LAK on r2SCAN geometries run on a-Ga-Zn-O (cation ratio Ga:Zn = 1:5), Zn atom (bonded to 4 O; to 3 O without the defect; 3.09 Å from the defect) at interstitial H (charge -1; as a hydroxyl; nearest metals Zn at 2.5 Å, Zn at 2.5 Å, Zn at 2.6 Å, Zn at 2.6 Å and Zn at 3.1 Å) (remark: such values missed their lab check; a learned potential made the glass; metals trap two of the electrons, and in HSE06 such forms are almost never as stable as charge +1; includes a lasting rearrangement of the glass) finished: C_Q(⁶⁷Zn) = -19.3 MHz